Simulation summary

With LAK ΔSCF on r2SCAN geometries, we obtain for a hydroxyl's O at interstitial H (charge +1) in amorphous oxide of In and Ga in the atomic ratio 3:1 (remark: a learned potential made the glass; some sites aren't minima in HSE06; some sites include a lasting rearrangement of the glass) a dispersion (1 s.d.) of oxygen 1s core-level shifts among 33 sites of 0.38 eV.